DFT results

bond-breaking step HCOOH* → HCOO* + hydrogen adatom on ruthenium (0001) with a preadsorbed CH₃ density of 5.9 nm⁻², cell cross-section 1.02 nm^2 by rev-vdW-DF2 => O-H distance in the transition state (breaking bond) 1.32 Å, magnitude of the transition state's imaginary frequency (rigid slab) 1055 cm-1, net Bader charge on the adsorbate in the transition state -0.41 e, zero-point correction to the forward barrier -0.16 eV